DFT results

crystal & space group & functional & result \\
\hline
Ca1 O4 Sr1 & #5 & r²SCAN-L & electron effective mass 1.32 electron masses \\
Ca2Rh3Pt2B4 & Fmmm & BEEF-vdW & volume 14.4 Å³ per atom \\